When the (11-20) surface plane of Mg₂Pd₄In₃ intermetallic (P-3m1) (thickness t = 9.1 Å) is calculated with r2SCAN+SOC, the calculated electronic band gap is 0.00 eV.